DFT results

When ZnSnAs2 (I-42d) is measured, the density is 5.53 g/cm³ (298 K, pycnometry). r²SCAN gives ZnSnAs2 (Pmm2, orthorhombic) a mass per unit volume of 5.490 g/cm³ and an avg. NN distance rNN of 2.502 Å.
GGA-PBEsol gives Pd6NiIn2 (C2/m) a mass per unit volume of 11.26 g/cm³, an avg. NN distance rNN of 2.660 Å, an a of 7.386 Å, a b of 4.575 Å, a unit-cell parameter c of 8.136 Å and a conventional unit-cell parameter β of 96.01 °.
r²SCAN gives Hf3ZrSi2Te2 (P3m1, trigonal) a mass per unit volume of 8.973 g/cm³, an avg. NN distance rNN of 2.708 Å, an a of 3.898 Å, a unit-cell parameter c of 13.20 Å and a mean Si-site bond distance (CN = 6) of 2.623 Å.
r²SCAN gives Ta2Si3 (C2/m, monoclinic) a mass per unit volume of 9.899 g/cm³, an avg. NN distance rNN of 2.578 Å, an a of 8.953 Å, a b of 3.540 Å, a unit-cell parameter c of 6.311 Å and a conventional unit-cell parameter β of 131.5 °.
GGA-PBEsol gives Ni4SnSb (P4mm, tetragonal) a mass per unit volume of 9.397 g/cm³, an avg. NN distance rNN of 2.502 Å, an a of 3.721 Å, a unit-cell parameter c of 6.066 Å and an average first-shell bond length around the Ni site of 2.574 Å.
GGA-PBEsol predicts that RuPtNi4Si6 (Pmm2, orthorhombic) has a mass per unit volume of 7.977 g/cm³, an avg. NN distance rNN of 2.340 Å, an a of 3.023 Å, a b of 3.327 Å, a unit-cell parameter c of 14.48 Å and a mean Ru-site bond distance (CN = 6) of 2.422 Å.
r²SCAN gives Ge4Sn2S3Te3 (P3m1) a mass per unit volume of 5.368 g/cm³, an avg. NN distance rNN of 2.741 Å, an a of 4.070 Å, a unit-cell parameter c of 21.71 Å and a mean Ge-site bond distance (CN = 6) of 2.910 Å.
GGA-PBEsol predicts that ScFeSb (P6_3mc, hexagonal) has a mass per unit volume of 6.959 g/cm³, an avg. NN distance rNN of 2.632 Å, an a of 4.328 Å, a unit-cell parameter c of 6.547 Å and a mean Sc-site bond distance (CN = 14) of 3.040 Å.